First-principles data

| Formula | Space group | Theory | L* | a* value | CIELAB yellow-blue coordinate b* | Chroma C* |
|---|---|---|---|---|---|---|
| Y2Pd3Al5 | Ibam | r2SCAN | 76 | 0.00 | 7 | 7 |